Computed values

TiTaNb₁₄ (Cmmm)
functional: r2SCAN
occupation n_3d per Ti atom: 2.7
DOS-weighted average of E − EF over occupied Ti 3d states: -1.25 eV
occupation n_5d per Ta atom: 3.9
DOS-weighted average of E − EF over occupied Ta 5d states: -1.65 eV
occupation n_4d per Nb atom: 4.3
DOS-weighted average of E − EF over occupied Nb 4d states: -1.64 eV